r2SCAN+rVV10 run on cubic PbTe(110)/tetragonal Si3Ge(112) [diamond structure (110)] finished: work of separation = 1.14 J/m², shortest nearest-neighbor distance across the interface = 2.56 Å, interface dipole barrier = -0.667 eV
r2SCAN+rVV10 run on I4122 CdAs2(100) on P-3m1 PtS2(0001) finished: work of separation = 0.408 J/m², shortest nearest-neighbor distance across the interface = 2.75 Å, interface dipole barrier = -0.679 eV
r2SCAN+rVV10 run on Pmmn RuB2(100) on P-31m Ta2N(0001), fit 2 finished: work of separation = 5.47 J/m², shortest nearest-neighbor distance across the interface = 2.25 Å, V_CPD = 0.247 eV
r2SCAN+rVV10 run on cubic PtSn2(111)/orthorhombic Cu2GeTe3(101) finished: work of separation = 0.942 J/m², shortest nearest-neighbor distance across the interface = 2.50 Å, V_CPD = -0.312 eV
r2SCAN+rVV10 run on cubic Nb3Ge(111)/rhombohedral NiBr2(0001) (remark: this method failed a lab check: work of separation) finished: work of separation = 1.03 J/m²
r2SCAN+rVV10 run on cubic CaF2(111)/orthorhombic Ca2SnO4(010) finished: work of separation = 0.990 J/m², shortest nearest-neighbor distance across the interface = 2.27 Å, interface dipole barrier = 0.978 eV
r2SCAN+rVV10 run on P21/c MoO2(010) on Fm-3m Ca(100) finished: work of separation = 2.37 J/m², shortest nearest-neighbor distance across the interface = 2.13 Å, V_CPD = 3.39 eV
r2SCAN+rVV10 run on cubic CdTe(110)/trigonal MgBr2(0001) finished: work of separation = 0.132 J/m², shortest nearest-neighbor distance across the interface = 3.70 Å, interface dipole barrier = 0.0827 eV